Q: What does r2SCAN give for the 99Ru Mössbauer resonance in SnRu6Hf5 in #71?
A: The mean isomer shift against Ru metal is -0.24 mm/s.

Q: What does r2SCAN give for the 99Ru Mössbauer resonance in Al5Ru6Nb in #71?
A: The mean isomer shift against Ru metal is -0.35 mm/s.